First-principles data

BaLaCu4 in P6/mmm, no. 191 (fixed BaLaZn4 cell) was studied in HSE06, where its lowest optical phonon at the zone centre (negative if imaginary) equals 36.58 cm⁻¹.

Ag4Pb2S2Te3Se in P1, no. 1 was studied in PET-OMat-S (machine-learned potential), where its energy of formation equals -0.10 eV/atom.

Within PBEsol, MoPt4 in I4/m (-0.5% biaxial strain in the (001) plane) (remark: without LO-TO splitting) is found to have a top optical phonon of 181 cm-1.

Within HSE06, In2TeS in Pmn2_1, no. 31 (+1.2% uniaxial deformation along [001]) (remark: doubtful: the k-points may have missed a band edge, or a crossing of bands) is found to have a calculated band gap of 1.13 eV.